Computed values

With DFT-HSE06, we obtain for xenotime-type scandium orthoarsenate a calculated band gap of 5.99 eV. Calculations on Cs2NaP7 (space group P1) with HSEsol yield a calculated band gap of 2.34 eV. Calculations on Ra2BiI (space group I41/amd) with DFT-HSE06 yield a calculated band gap of 1.01 eV. Calculations on tetragonal SrZrO3 (space group I4/mcm) with DFT-HSE06 yield a calculated band gap of 5.22 eV.